Calculations on Ba2N (space group R-3m) with r2SCAN meta-GGA (remark: doubtful) yield a ΔH_f of -0.62 eV/atom.